{"formula": "OsSi", "sg": "Pm-3m", "xc": "PBEsol + non-self-consistent spin-orbit coupling on rescaled r²SCAN geometries", "remark": "not checked against measurements", "bulk ballistic conductance per unit area along [100] at 300 K [×10¹⁵ S/m²]": 0.355}